## MgFeV(P₂O₇)₂ (space group P1)
r2SCAN+U and HSE06 results
maximum squared thickness-shear coupling factor: 1.0 %
maximum e_31,f of a clamped film: 0.29 C m⁻²
largest energy harvesting figure of merit e_31,f²/ε: 1.3 GPa